Calculated properties

At the ωB97X-D3(BJ) level, the transition state for formation of SiH3SiF3 and SiH3F from SiF4 and Si2H6 by homogeneous vapor-phase silylation (singlet-state reaction) shows a Si-F distance (forming bond) of 1.90 Å and a Si-F Mayer bond order (forming bond) of 0.49.